Calculated properties

As measured, NiAl (Pm-3m) has a density of 5.869 g/cm³. With r2SCAN, we obtain for NiAl (Cmcm) a volumetric mass density of 5.819 g/cc, a mean nearest-neighbour (NN) spacing of 2.370 angstrom, a cell length a of 2.640 angstrom, a b of 9.194 angstrom, a c of 4.029 angstrom and an average nearest-neighbor distance at the 2-coordinate Al site of 2.424 angstrom.